DFT results

splitting of surface-bound NiCl2 into surface-bound NiCl and Cl on the Al/Ni-terminated (110) face of NiAl already carrying 12.8 adsorbed aluminum atoms per square nanometer, cell cross-section 0.94 nm^2
functional: harmonic transition-state theory on optB88-vdW//rev-vdW-DF2
remark: the same calculation in rev-vdW-DF2 missed its lab check on clean surfaces' barriers; it may split as it lands
log10 of the forward rate constant in s⁻¹ at 200 °C: 6.3
log10 of the forward rate constant in s⁻¹ at 300 °C: 7.4
log10 of the forward rate constant in s⁻¹ at 400 °C: 8.2

bare wurtzite ZnO(10-10), ordered monolayer of C6H6O (R-OH → RO* + H*, R = phenyl, H* on a surface anion), 3.98 molecules per nm², 2 per cell
functional: BEEF-vdW on rev-vdW-DF2 geometries
remark: this kind of calculation missed its lab check; such changes were mostly too negative
surface-dipole contribution to the work function change on coating (vacuum-level step, no band bending): 0.01 eV

a 3-layer stack of α-In2Se3-type Ga2Se3 (fourfold side down) in AbBcA BaAcB AbBcA stacking, sites lettered from the bottom, anions in capitals
functional: r²SCAN+rVV10
remark: not checked against measurements
absolute electrostatic potential step across an isolated α-In2Se3-type Ga2Se3 layer on this lattice: 1.285 V

InGaZnO4 (P2/m), N on O's site next to a vacancy of Zn, with its cations ordered, on the O site with 2 Ga + 2 Zn neighbours at a mean 1.99 Å, net spin 1 μB at charge +2 and 2 μB at charge +1, in a metastable form at charge +2
functional: HSE06 + one-dimensional multiphonon theory
remark: the same atoms are lower as another defect; the carrier changes its orbital on the way; other routes probably dominate; such values missed their lab check badly, and real capture can be far faster
direct non-radiative multiphonon capture cross-section for electrons at 300 K, defect initially in charge state +2: 1e-15 cm²
direct non-radiative multiphonon capture cross-section for electrons at 150 K, defect initially in charge state +2: 2.5e-15 cm²
direct non-radiative multiphonon capture cross-section for electrons at 450 K, defect initially in charge state +2: 5.7e-16 cm²
Cn (300 K, direct multiphonon capture, defect charge q = +2 before capture): 2.3e-08 cm³/s
Ea of the electron capture cross section around 300 K, defect initially in charge state +2: -0.04 eV

NiSi (Pnma, no. 62), As–N complex, with As substituting for Si and N sitting off-center in the Ni vacancy,, MnP-type structure, 96-site supercell
functional: RPBE on rescaled r²SCAN geometries
remark: not checked against measurements; may include binding to the vacancy beside N; the interaction reaches far, so further shells and periodic images may matter
maximum binding energy among the configurations examined (attraction positive): 0.248 eV

Ga2O3 in the amorphous phase, O atom (bonded to 4 Ga; 3.88 Å from the defect) at interstitial H (charge -1; as a hydroxyl; nearest metals Ga at 2.4 Å, Ga at 2.6 Å, Ga at 2.8 Å, Ga at 2.8 Å and Ga at 2.9 Å)
functional: LAK on r²SCAN geometries
remark: such values missed their lab check; a learned potential made the glass; metals trap two of the electrons
C_Q(¹⁷O): 2.93 MHz

α-Al2O3, C_{Al}–Mg_{Al} pair, charge +3, spin 3/2, about C1 symmetry, nucleus: O with 3 Al at 1.86 to 2.00 Å, 2.77 Å from the atom with the most spin
functional: DD-PBE0 on HSE06 geometries
remark: the ground state is unsure
isotropic part of the ¹⁷O hyperfine tensor: -20.5 MHz
¹⁷O dipolar hyperfine coupling T (A∥ = a_iso + 2T): -38.7 MHz
¹⁷O NQCC: -11.7 MHz
∫(ρ↑ − ρ↓) dV over the atom's Voronoi cell: 0.746 electrons

carbon substituted for silicon near the interface of SiO2 with the (11-20) face of 4H-SiC, 4-coordinated site (all O) in amorphous SiO2, 2.1 Å away from interface 2
functional: DFT-r2SCAN
remark: one site in one model; not converged with the cell's size; the same calculation in HSE06 missed its lab check
effective Hubbard correlation energy U of the defect at charge +1: 0.68 eV

2H-MoSe2 (P63/mmc) with P on 1.56% of the Se sites (5.0×10²⁰ cm⁻³), bulk layered crystal, periodic array of neutral dopants, at the undoped r2SCAN+rVV10 lattice, no spin-orbit coupling
functional: TASK on r²SCAN+rVV10 geometries
remark: not checked against measurements
total magnetization per dopant atom: 0.11 μB
P magnetic moment: 0.02 μB
spin moment on the atoms adjacent to P: 0.04 μB

splitting of surface-bound CHC into surface-bound C2 and H on the Al/Rh-terminated (110) face of RhAl already carrying 15.8 adsorbed aluminum atoms per square nanometer, cell cross-section 1.01 nm^2
functional: harmonic transition-state theory on optB88-vdW//rev-vdW-DF2
remark: the same calculation in rev-vdW-DF2 missed its lab check on clean surfaces' barriers; the surface itself rearranges; an adsorbed state may be short-lived
log10 of the forward rate constant in s⁻¹ at 200 °C: -2.7
log10 of the forward rate constant in s⁻¹ at 300 °C: 0.2
log10 of the forward rate constant in s⁻¹ at 400 °C: 2.1

dissociation of [Hg(NO3)(H2O)5]⁺ into [Hg(NO3)(OH)(H2O)2], 2 H2O and H⁺ in aqueous solution, ligand, in any protonation state: nitrate
functional: r²SCAN-D4/SMD//B3LYP-D4 with no outer waters and a literature proton hydration energy
remark: the same calculation in ωB97M-V/SMD missed its lab check; the method's mean absolute error on like measurements is 4.0 log units
pKa (25 °C): -2.1

In-Zn-O in the amorphous phase (In:Zn at. ratio 2:1), O atom (of those within 4 Å) whose 1s level changes most at an O vacancy (charge +2)
functional: DFT-r2SCAN
remark: such values missed their lab check; a learned potential made the glass; some sites aren't minima in HSE06; some sites include a lasting rearrangement of the glass
absolute value of C_Q(¹⁷O), averaged over 35 sites: 3.15 MHz
¹⁷O NMR quadrupolar coupling magnitude abs(C_Q), lowest of 35 sites: 1.38 MHz
maximum magnitude of the ¹⁷O quadrupolar coupling constant C_Q over 35 sites: 5.98 MHz
spread (1 s.d.) in the absolute value of the nuclear quadrupole coupling constant C_Q of ¹⁷O among 35 sites: 1.29 MHz
average magnitude of C_Q = e²qQ/h for ¹⁷O over the 4 sites with a bonding environment of 2 In and 1 Zn: 5.20 MHz
average magnitude of C_Q = e²qQ/h for ¹⁷O over the 3 sites with a bonding environment of 2 In and 2 Zn: 2.12 MHz